Q: What does r2SCAN+rVV10 give for tetragonal (P42/nmc) Hf0.5Zr0.5O2 co-doped with Gd on 12.5% and Si on 6.25% of the cation sites, with compensating vacancies on 3.12% of the O sites (zero pressure, one Hf13Zr13Gd4Si2O62 SQS) (remark: the tetragonal cell is distorted, and is tetragonal only on average)?
A: The ECN of Si is 4.0, the mean Si bond length is 1.660 Å, the ECN of O is 3.1 and the mean O bond length is 2.093 Å.

Q: What does HSE give for substitutional lithium on the zinc site adjacent to substitutional nitrogen on the oxygen site in monoclinic InGaZnO4 (P2/m) (Ga and Zn ordered in rows, charge +1, spin 1/2, on the O site with 2 Ga and 2 Zn at a mean 2.03 Å, about C1 symmetry, nucleus: In with 6 O at 2.09 to 2.28 Å, 3.02 Å from the atom with the most spin) (remark: this charge is never the stable one; the isotropic part lacks core polarization)?
A: The smallest-magnitude principal component of the indium-115 hyperfine interaction is -31.2 MHz, the A(¹¹⁵In) principal value (second largest in magnitude) is -33.5 MHz and the A(¹¹⁵In) principal value (largest in magnitude) is -33.8 MHz.

Q: What does r2SCAN + T-matrix and Boltzmann transport give for substitutional carbon on the boron site in zinc-blende BN (1E20 defects/cm3 of charge -1, C relaxes away from the ideal site, phonon scattering by carriers not included) (remark: this method missed its lab check on dopants that give free carriers; the defect's scattering is probably a little low)?
A: The phonon thermal conductivity degradation (T = 300 K) is 43 % and the Δ(1/κ) at 300 K is 0.94 m K/kW.

Task: estimate the GGA-PBEsol result for tetragonal LaCu2Sn2 (P4/nmm) (structure optimized with r2SCAN).
Answer: ρλ along the a axis at constant λ 15.1 ×10⁻¹⁶ Ω m², ρ₀λ product along c (constant mean free path approximation) 24.3 ×10⁻¹⁶ Ω m² and ρλ product (constant mean free path, from the direction-averaged conductivity) 17.3 ×10⁻¹⁶ Ω m²

Task: estimate the CCSD(T)//ωB97X-D3(BJ) result for the gas-phase electron–IrH(CO)3 collision process yielding the Ir(CO)3⁺ fragment ion, a neutral H atom and 2 free electrons (remark: not checked against measurements).
Answer: thermochemical reaction threshold ΔE(0 K) 11.00 eV

Task: estimate the r²SCAN result for an O atom (bonded to 1 Ga and 2 Zn; 2.77 Å from the defect) at interstitial H (charge -1; as H on metal; nearest metals Zn at 1.6 Å, Zn at 1.7 Å, Ga at 2.3 Å, Zn at 2.9 Å and Zn at 3.0 Å) in amorphous InGaZnO_x (In/Ga/Zn molar ratio 1/3/6) (remark: such values missed their lab check; a learned potential made the glass; usually not the lowest form at this charge).
Answer: ¹⁷O NMR quadrupolar coupling parameter C_Q 4.83 MHz and EFG tensor asymmetry 0.48

Q: What does r²SCAN give for AlN (wurtzite) (film orientation (0001), biaxial strain +1%, domain state: single) (remark: not checked against measurements)?
A: The effective piezoelectric coefficient d33,f of a clamped film along the film normal is 4.65 pm/V.

Q: What does r2SCAN+rVV10 give for one H2O molecule in SiO2 glass (remark: not checked against measurements; a learned potential made the glass)?
A: The E(host + gas) − E(host) − E(free gas) at the most stable site (median of 5 cells) is -0.53 eV and the median of the minimum-energy-site solution energies of 5 cells (ZPVE included, free gas as reference, negative means bound) is -0.42 eV.